Q: What does WC give for the (0001) surface of Pd (R-3m) (6.8 Å film)?
A: The calculated band gap is 0.00 eV.
Measurements on bulk Pd (phase not stated) find a band gap of 0 eV (a metal, no gap).